Simulation summary

According to optB86b-vdW, an α-In2Se3/α-In2Se3 bilayer (top layer fourfold side down, bottom layer fourfold side up, stacking AcBbA BcCaB) (4 GPa pressure applied perpendicular to the layers, first letter is the lowest site, anion sites in capitals) (remark: not checked against measurements; a layer's own planes slip at some shifts, so it may keep its form only by symmetry; sensitive to the choice of valence shells) has an interlayer spacing d (between the facing atomic planes) of 2.565 Å.

According to rev-vdW-DF2, bilayer PtSe2 stacked AbC AcB with one layer rotated in plane by 180° (1 GPa pressure applied perpendicular to the layers, first letter is the lowest site, anion sites in capitals) (remark: not checked against measurements; sensitive to the choice of valence shells) has an interlayer spacing d (between the facing atomic planes) of 2.684 Å.

According to rev-vdW-DF2, a parallel-stacked BN bilayer with the top-layer anions directly above the bottom-layer cations (ε_xx = ε_yy = -1%, atomic planes listed from the bottom, A/B/C for anions and a/b/c for cations) (remark: not checked against measurements; sensitive to the choice of valence shells) has an interlayer spacing d (between the facing atomic planes) of 3.282 Å.

According to optB86b-vdW, a parallel bilayer of WSe2 in AbA BcB stacking (under a vertical pressure of 4 GPa, sites lettered from the bottom, anions in capitals) (remark: not checked against measurements; sensitive to the choice of valence shells) has an interlayer spacing d (between the facing atomic planes) of 2.852 Å.